| formula | symmetry | case | functional | remark | result | measured |
|---|---|---|---|---|---|---|
| (1 0 0)-oriented rutile TiO2 surface | - | 9.2 Å film | DFT-PBE | - | electron affinity 5.32 eV | TiO2 (rutile, P42/mnm): electron affinity 4 eV (single crystal, derived from Au barrier height, assuming effective mass 9 m0, Au Schottky barrier) |
| 2H-NbS2 | P63/mmc | free-standing 2D crystal, 1 layer | DFT (LDA) | - | cleavage energy 0.26 J/m² | - |
| rhombohedral ZnCdTi2O6 | R3 | - | DFT-PBEsol | - | density 5.589 g/cm³; mean distance to the nearest neighbour 1.926 Å; lattice constant a 5.164 Å; lattice constant c 14.26 Å; mean distance from Zn to its 6 nearest neighbours 2.143 Å; mean distance from Cd to its 6 nearest neighbours 2.296 Å | - |
| HfO2 | - | (001) film, about 8 Å thick, with Ge for the outermost Hf | HSE06@PBE | - | electron affinity 3.99 eV | - |
| orthorhombic HfZrTi2Si8 | Amm2 | neutral Si vacancy (site 4 of 6), 36-atom cell | DFT-PBEsol | - | density of states within about 0.4 eV of the Fermi level 0.285 states/eV per atom | - |
| rhombohedral KCuBi2O6 | R32 | - | DFT-PBE | doubtful | density of states within about 0.4 eV of the Fermi level 0.433 states/eV per atom; spin polarisation near the Fermi level -13.13 % | - |
| (1 0 0)-oriented orthorhombic TiIrO4 surface | Cmmm | 6.4 Å film | rev-vdW-DF2+U | - | work function 5.92 eV | - |
| MnCo2Si | - | film with its surfaces parallel to the (110) planes, about 8 Å thick | DFT (r2SCAN) | - | work function 4.63 eV | - |
| orthorhombic ZrTi3Si8 | Amm2 | neutral Zr-on-Ti antisite defect (site 1 of 2), 36-atom cell, from the pure elements | PET-MAD-S 1.6 (machine-learned potential) | - | formation energy -0.24 eV | - |
| LiZn3SbO6 | R-3c | Pt substituting for Li, 1 in 4 | DFT-PBEsol | - | lattice constant a 9.094 Å; lattice constant c 10.99 Å; mean distance from the doped site to its 6 nearest neighbours 2.410 Å; change in volume per atom 2.467 % | - |
| spinel CdIn2O4 | Fd-3m | neutral In-on-Cd antisite defect, 28-atom cell, from the pure elements | DFT-PBEsol | - | formation energy -0.42 eV | - |
| LiSc2Ga2 | P4/mbm | (100) surface, 13.7 Å film | DFT (LDA) | - | density of states within about 0.2 eV of the Fermi level 1.019 states/eV per atom | - |
| GeP | C2/m | sheet, 3 layers | HSE06@PBE | - | ionization energy 4.94 eV | - |
| (0 1 0)-oriented monoclinic SnSi2CGe2 surface | Cm | 3.7 Å film | DFT-PBE | - | mean distance to the nearest neighbour 2.070 Å; distance between the film's outermost nuclei 3.132 Å; shortest distance between two atoms 1.795 Å | - |
| monoclinic Pd2TeSe3 | P21 | - | DFT-PBEsol | without LO-TO splitting | highest zone-center phonon 193 cm⁻¹ | - |
| O1-CoO2 | P-3m1 | sheet, 2 layers | rev-vdW-DF2 | - | cleavage energy 0.38 J/m² | - |